First-principles data

## InAu3Sc4 in R-3m
DFT-PBEsol results
density of states within about 0.2 eV of the Fermi level: 0.814 states/eV per atom
shear modulus (Hill average): 34.40 GPa
Young's modulus (Hill average): 93.00 GPa
elastic constant C11: 161.4 GPa
elastic constant C12: 87.74 GPa
elastic constant C13: 66.98 GPa

## ZrNbGe2As2 in P4mm
OFR2 results
density of states within about 0.2 eV of the Fermi level: 0.253 states/eV per atom

## La2Cd2Sb2N in I4/mmm
DFT (LDA) results
density of states within about 0.2 eV of the Fermi level: 0.376 states/eV per atom

## Cu6ZnGe in P-6m2
LDA (VWN) results
density of states within about 0.2 eV of the Fermi level: 0.299 states/eV per atom

## Ru3Mo2 in I4/mmm, with the lattice vectors of V2Ru3
DFT-PBEsol results
density of states within about 0.2 eV of the Fermi level: 1.204 states/eV per atom
Drude plasma energy (mean over directions): 4.755 eV
Drude plasma energy (in the basal plane): 5.304 eV
Drude plasma energy (along c): 3.401 eV
resistivity times mean free path, ρλ (mean over directions): 7.758 10⁻¹⁶ Ω m²
resistivity times mean free path, ρλ (in the basal plane): 6.304 10⁻¹⁶ Ω m²

## PbHgCu2S4 in I-42m, under 2 GPa
DFT-r2SCAN results
density of states within about 0.2 eV of the Fermi level: 0.213 states/eV per atom

## Mo4SnGeC2 in P-6m2, on the lattice of Mo4AlGeC2
DFT (LDA) results
density of states within about 0.2 eV of the Fermi level: 0.551 states/eV per atom

## VWIrAu in Pmmm
HSE12 results
density of states within about 0.2 eV of the Fermi level: 0.310 states/eV per atom
mean Fermi velocity: 6.831 10⁵ m/s

## Al4Hf2La in I4/mmm
TPSS results
density of states within about 0.2 eV of the Fermi level: 0.933 states/eV per atom

## Pd2W in Immm
DFT (LDA) results
density of states within about 0.2 eV of the Fermi level: 0.590 states/eV per atom
mean Fermi velocity: 4.884 10⁵ m/s

## Zn2Ag3Ca in P6/mmm
BEEF-vdW results
density of states within about 0.2 eV of the Fermi level: 0.332 states/eV per atom

## AlIrV6 in Pm-3
r2SCAN+SOC results
density of states within about 0.2 eV of the Fermi level: 0.859 states/eV per atom

## Au2NbTaLa in I-4m2
M11-L results
density of states within about 0.2 eV of the Fermi level: 1.183 states/eV per atom

## Sn7C in Amm2
DFT (LDA) results
density of states within about 0.2 eV of the Fermi level: 0.302 states/eV per atom

## SnCGeSi5 in Pmm2, +2.25% shear strain between [001] and [010]
GFN1-xTB (tight binding) results
density of states within about 0.2 eV of the Fermi level: 0.099 states/eV per atom
energy relative to the unstrained cell: 1.487 meV/atom
shear stress: 1.037 GPa

## AlGa2ZnBa in I-4m2, uniaxially strained by +1% along [001]
DFT-r2SCAN results
density of states within about 0.2 eV of the Fermi level: 0.317 states/eV per atom
energy relative to the unstrained cell: 0.439 meV/atom
uniaxial stress, positive in tension: 0.629 GPa